Computed values

## low-density a-InGaZnO$_{4}$ model with ρ = 4.75 g·cm⁻³, O atom (bonded to 2 Ga and 1 Zn; 2.79 Å from the defect) at an O vacancy holding one H (charge -1; as H on metal; the missing O was bonded to 1 In, 1 Ga and 1 Zn; nearest metals Zn at 1.6 Å, Ga at 2.0 Å, In at 2.5 Å, Ga at 3.2 Å and Zn at 3.7 Å)
r2SCAN results
remark: not checked against measurements; a learned potential made the glass; metals trap two of the electrons, and in HSE06 such forms are almost never as stable as charge +1; without the cell's charged background, about 0.2 eV higher per unit of positive charge; with the core hole its sign may differ
initial-state O 1s binding-energy shift (relative to its element's mean in the defect-free film): 0.06 eV
initial-state O 1s binding-energy shift (relative to the same atom without the defect): -0.21 eV